trigonal AgLiClBr [P3m1], +3% biaxial strain in the (10-10) plane | GW (G₀W₀@PBE) | calculated band gap E_g 3.90 eV
tetragonal thallium lead copper oxide Tl2Pb2CuO6 [I4/mmm], at 2.5 GPa | PET-MAD-S 1.6 (machine-learned potential) | cell volume per atom 14.5 A^3/atom
cubic Lu-Pd compound LuPd3 [Pm-3m] | r²SCAN | density of states N(E) averaged over approximately E_F ± 0.2 eV 0.488 states/eV per atom | mean carrier speed at the Fermi energy 4.655 10⁵ m/s | Voigt–Reuss–Hill shear modulus 60.01 GPa | Hill-averaged Young's modulus 158.3 GPa | second-order elastic constant C11 199.0 GPa | second-order elastic constant C12 119.4 GPa
niobium tungsten vanadium sulfide NbWVS6, 2D slab | GGA-PBE | formation energy -0.90 eV/atom
SiGe [Imm2], +1.6% uniaxial strain along [100] | PW91 | electron effective mass m* 0.28 m₀
VWS2Se2, 2D slab | GGA-PBE | density of states N(E) averaged over approximately E_F ± 0.2 eV 0.584 states/eV per atom
tetragonal Ge3Sn [P-4m2], -1.2% uniaxial strain along [110] | TPSS | calculated band gap E_g 0.00 eV
cristobalite silicon dioxide [P4_12_12] | DFT-LDA | relative energy E_rel (reference: P6422 structure) -0.91 meV per atom
orthorhombic Ga3P2As [C222] | MACE-MPA-0 (machine-learned potential) | cell volume per atom 21.8 A^3/atom
monoclinic ruthenium tetraphosphide | r²SCAN | calculated lowest direct band-gap energy E_dir 1.056 eV [expt.: band gap = 0.38 eV (r, CdP4 type, powder, 300 to 500 K, thermal gap, twice the resistivity activation energy, resistivity vs temperature)]
L12 ScIn3, -1% biaxial strain in the (001) plane | GGA-PBEsol | density of states N(E) averaged over approximately E_F ± 0.2 eV 0.489 states/eV per atom | mean carrier speed at the Fermi energy 5.867 10⁵ m/s | ΔE vs. the undeformed cell 2.230 meV per atom | mean in-plane stress σ_∥ (positive = tensile) -1.323 GPa
tetragonal zirconium hafnium oxide Zr3HfO8 [P4/mmm], at 3 GPa | HSE06@PBE | calculated band gap E_g 5.41 eV
rhombohedral silver gold cadmium antimonide AgAuCd2Sb2 [R3m] | PET-OMat-S (machine-learned potential) (remark: doubtful: it relaxed to a cell whose proportions differ from the given one's by over 8%) | formation energy -0.01 eV/atom
monoclinic SnGeS2 [P2_1/m] | rev-vdW-DF2 | ⟨d_NN⟩ (S site, 3-fold coordination) 2.575 Å
orthorhombic tantalum vanadium oxide TaVO5 [Cmcm] | PBE0 | calculated lowest direct band-gap energy E_dir 3.020 eV
In2NiAg [F-43m] | GGA-PBE | formation energy 0.20 eV/atom
SnGeSb4Te8, sheet, +2% uniaxial strain along a shortest lattice vector | GGA-PBE | electron effective mass m* 0.11 m₀
Pb2ZnTe3 [I4/mmm], at 2 GPa | GGA-PBE | calculated band gap E_g 0.00 eV
trigonal WVSSe3 [P3m1], on the lattice of WMoSSe3 | GGA-PBE | density of states N(E) averaged over approximately E_F ± 0.2 eV 0.172 states/eV per atom | spin polarization near the Fermi level -23.53 % | maximum atom-resolved spin moment 1.199 μB
orthorhombic zirconium titanate [Pmn2_1] | GGA-PBEsol | cell volume per atom 18.7 A^3/atom
trigonal cadmium mercury zinc sulfide CdHgZn2S4 [P3m1], -3% biaxial strain in the (0001) plane | GGA-PBE | unit cell dimension a 3.894 Å | c lattice constant 13.61 Å | crystal density 5.314 g cm⁻³ | nearest-neighbor distance averaged over all atoms 2.413 Å | min. Cd–1NN distance 2.506 Å | largest Cd–ligand distance in the first coordination shell 2.527 Å
trigonal magnesium zinc oxide MgZnO2 [P3m1] | GGA-PBEsol | cell volume per atom 11.9 A^3/atom
hexagonal tin(II) sulfide [P-6m2] | GGA-PBEsol | Debye temperature from elastic wave velocities 196.0 K [expt.: SnS (orthorhombic, Pnma): Debye temperature = 270 K (80 K)]
trigonal gallium aluminum phosphide GaAlP2 [P3m1], +0.75% uniaxial strain along [11-20] | GGA-PBE | mean ε_trans -0.170 %
chromium iron bromide CrFeBr6, 2D slab, +1.6% biaxial strain in its plane | GGA-PBEsol (remark: not the ground state) | VBM depth below vacuum 6.36 eV
hexagonal mercury zinc sulfide HgZnS2 [P6_3mc], +2.4% uniaxial strain along [11-20], other dimensions held | Stillinger-Weber (force field) | ΔE vs. the undeformed cell 5.074 meV per atom | longitudinal stress in uniaxial tension (+) or compression (−) 3.017 GPa
Ge3C [P3m1] | r2SCAN+D3(BJ) | density of states N(E) averaged over approximately E_F ± 0.2 eV 0.142 states/eV per atom
trigonal manganese zinc sulfide MnZnS2 [P-3m1] | r²SCAN (remark: not the ground state) | maximum atom-resolved spin moment 4.374 μB
Suzuki-type Na6CdCl8 | GGA-PBEsol (remark: doubtful) | reciprocal of the direction-averaged inverse hole effective mass 2.237 m₀
monoclinic tungsten molybdenum nitride WMo3N4 [P2/m], +2.4% biaxial strain in the (010) plane, other dimensions held | PET-OMAD-S (machine-learned potential) | ΔE vs. the undeformed cell 28.70 meV per atom | mean in-plane stress σ_∥ (positive = tensile) 18.66 GPa
tetragonal Gd-Ru-Ga compound GdRu4Ga8 [I4/mmm] | GGA-PBEsol | formation energy -0.37 eV/atom
monoclinic yttrium iron gallium carbide Y2Fe14Ga3C2 [C2/m] | GGA-PBE | formation energy -0.15 eV/atom